We ran HISS on SrAgSi [P63/mmc] and found that its calculated band gap Eg is 0.0 eV. When L12 Ir₃V (uniaxially strained by -1.5% along [001]) is calculated with DFT-r2SCAN, the minimum optical phonon frequency ω_min at the Γ point (imaginary modes negative) is 117.6 cm^-1. We ran DFT-HSE06 on Mg₇S₅SeTe [R3m] and found that its calculated Eg (direct) is 1.743 eV and its hole effective mass (harmonic mean over directions) is 0.332 mₑ. We ran DFT-r2SCAN on K₂O₆TeZr [Fm3̄m] and found that its static relative permittivity is 17. We ran DFT-r2SCAN on ordered InTe₀.₅S₀.₅ [Pmn2₁] (uniaxial strain ∥ [001]: +2%, transverse dimensions constant) and found that its avg. NN distance rNN is 2.640 Å, its minimum first-shell distance around S is 2.550 Å and its first-shell S bond distance (max.) is 2.607 Å. We ran PET-OMAD-S (machine-learned potential) on ordered In₃Se₀.₅S₁.₅ [Pm] and found that its arithmetic mean of the Voigt and Reuss shear moduli is 14.53 GPa, its polycrystalline Young's modulus (Hill) is 38.86 GPa, its frequency of the highest optical mode at Γ in the computed cell is 205.9 cm^-1, its formation energy referenced to the R3̄m phases of In₃Se₂ and In₃S₂ is 2.991 meV atom⁻¹, its isotropic Poisson ratio (VRH) is 0.337 and its longitudinal wave speed cL in a polycrystal is 3.159 km s⁻¹. When Bi₂BrO₄Tm [P4/mmm] (-0.75% equibiaxial strain in (001)) is calculated with DFT-PBEsol, the near-Fermi-level density of states (DOS, window half-width ≈ 0.2 eV) is 0.778 states/eV per atom, the DOS spin polarization near EF is -100 %, the largest atomic spin magnetic moment is 1.796 μB, the ΔE vs. the undeformed cell is 1.451 meV atom⁻¹ and the average of the two in-plane principal stresses (tension taken as positive) is -1.790 GPa. We ran DFT-PBEsol on CsRbTe [P4/nmm] (-1.5% biaxial strain in the (001) plane) and found that its static relative permittivity is 6. We ran PBEsol on HSE06 bands with spin–orbit coupling on ordered AlP₀.₅Sb₀.₅ [P3m1] and found that its basal-plane hole mobility at 300 K is 795.0 cm2/V·s, its hole mobility along the c axis at 300 K is 128.5 cm2/V·s, its ⟨μh⟩ in the strained plane (300 K) is 795.0 cm2/V·s and its out-of-plane hole mobility at 300 K (normal to the strain plane) is 128.5 cm2/V·s. We ran DFT-r2SCAN on Al₉MoRhW [P312] and found that its ρ is 5.810 g/cm3, its avg. NN distance rNN is 2.695 Å, its lattice parameter a is 4.847 Å, its c-axis length is 8.786 Å and its average nearest-neighbor distance at the 12-coordinate Rh site is 2.731 Å. When ordered In₀.₇₅Ga₀.₂₅P₀.₇₅As₀.₂₅ [Amm2] is calculated with DFT-r2SCAN, the calculated Eg (direct) is 0.834 eV. We ran DFT-r2SCAN on ordered Hf₀.₇₅Ti₀.₂₅Ir [Imm2] ((100) biaxial strain, ε∥ = -1.5%, ε⊥ = 0) and found that its minimum optical phonon frequency ω_min at the Γ point (imaginary modes negative) is 62.69 cm^-1.